According to r2SCANh, SrWON2 (Pna21) has a heat of formation of -1.58 eV atom⁻¹.
According to DFT (r2SCAN), Ca<sub>3</sub>Mg<sub>5</sub>Zn<sub>10</sub> (Cc) has a heat of formation of -0.22 eV atom⁻¹.
At the DFT (r2SCAN) level, CaHfV2O8 (I-4) shows a heat of formation of -3.05 eV atom⁻¹.
According to DFT (r2SCAN), Lu<sub>2</sub>TlC (P6<sub>3</sub>/mmc) has a heat of formation of -0.56 eV atom⁻¹.